Computed values

Formula & Case & Method & Remark & Result \\
\hline
amorphous In-Ga oxide (In:Ga = 1:5) & O atom (neighbours Ga at 1.89 Å (which has 5 O), Ga at 1.95 Å (6 O), Ga at 2.02 Å (5 O)), defect-free, quenched sample 8 & r²SCAN & not checked against measurements; a learned potential made the glass & initial-state O 1s binding energy relative to the average for oxygen in the defect-free film -0.09 eV \\
amorphous InGaZnO4 (cooled at 3 K/ps) & O atom (bonded to 1 In, 2 Ga and 1 Zn; 3.80 Å from the defect) at an O vacancy (charge +2; the missing O was bonded to 1 In and 1 Ga; nearest metals In at 2.3 Å, Zn at 2.9 Å, Ga at 3.1 Å, In at 3.2 Å and In at 3.3 Å) & r²SCAN & not checked against measurements; a learned potential made the glass; includes a lasting rearrangement of the glass; without the cell's charged background, about 0.2 eV higher per unit of positive charge; with the core hole its sign may differ & initial-state O 1s binding energy relative to the average for oxygen in the defect-free film 0.97 eV; defect-induced initial-state shift in the O 1s binding energy of the same atom 0.21 eV \\